Simulation summary

At the HSE03 level, orthorhombic IrCeCa2 (Cmcm) shows an average volume per atom of 31.7 Å3/atom.